Simulation summary

| compound | system | functional | proportion of Cd 5s character in the extra electron's orbital in the optimised anion structure [%] | proportion of Cl 3p character in the extra electron's orbital in the optimised anion structure [%] | proportion of the added electron's orbital lying outside the occupied shells of the free atoms at the optimized anion geometry [%] | r_rms (added-electron orbital, anion at its optimized geometry) [angstrom] |
|---|---|---|---|---|---|---|
| gaseous CdCl2 | name: cadmium dichloride | ωB97M-V//ωB97X-D3(BJ) | 58 | 23 | 16 | 2.2 |